First-principles data

Al4AsGa2P5 (space group P3m1, #156) | GFN1-xTB (tight binding) | shear modulus (Hill average) 35.57 GPa | Young's modulus (Hill average) 90.09 GPa | elastic constant C11 118.5 GPa | elastic constant C12 41.63 GPa | elastic constant C13 33.09 GPa | elastic constant C33 125.7 GPa
Co2MoNb (space group Cmmm, #65) | MACE-MPA-0 (machine-learned potential) | shear modulus (Hill average) 78.38 GPa | Young's modulus (Hill average) 211.2 GPa | Poisson's ratio (Hill average) 0.347 | longitudinal speed of sound in a polycrystal 5.988 km/s | transverse speed of sound in a polycrystal 2.899 km/s | elastic Debye temperature 405.8 K
N4WZn3 (space group I-42m, #121) | PET-MAD-S 1.6 (machine-learned potential) | shear modulus (Hill average) 69.45 GPa | Young's modulus (Hill average) 181.5 GPa | elastic constant C11 217.8 GPa | elastic constant C12 125.0 GPa | elastic constant C13 127.0 GPa | elastic constant C33 213.2 GPa
Ge2HfLaPt2 (space group P-3m1, #164) | SevenNet-l3i5 (machine-learned potential) | shear modulus (Hill average) 28.43 GPa | Young's modulus (Hill average) 78.86 GPa | elastic constant C11 199.2 GPa | elastic constant C12 133.1 GPa | elastic constant C13 85.36 GPa | elastic constant C33 116.9 GPa
Co8GeSi (space group P4/m, #83) | PET-OMat-S (machine-learned potential) | shear modulus (Hill average) 79.48 GPa | Young's modulus (Hill average) 206.8 GPa | highest zone-centre vibration of the computed cell 301.0 cm⁻¹ | energy of mixing from Co4Si and Co4Ge in the I4/m structure 0.618 meV/atom | Poisson's ratio (Hill average) 0.301 | longitudinal speed of sound in a polycrystal 5.667 km/s
Mo2Pt3Ni (space group P-6m2) | r2SCAN meta-GGA | shear modulus (Hill average) 66.82 GPa | Young's modulus (Hill average) 184.9 GPa | elastic constant C11 338.4 GPa | elastic constant C12 268.7 GPa | elastic constant C13 177.8 GPa | elastic constant C33 457.2 GPa
AlO6Sc2Y (space group R-3, #148) | PET-MAD-S 1.6+D3(BJ) (machine-learned potential) | shear modulus (Hill average) 85.96 GPa | Young's modulus (Hill average) 219.0 GPa | elastic constant C11 357.7 GPa | elastic constant C12 134.4 GPa | elastic constant C13 63.72 GPa | elastic constant C33 254.1 GPa
CaClO6Tl (space group P312, #149) | GAM | shear modulus (Hill average) 29.87 GPa | Young's modulus (Hill average) 79.99 GPa | elastic constant C11 173.2 GPa | elastic constant C12 113.5 GPa | elastic constant C13 31.79 GPa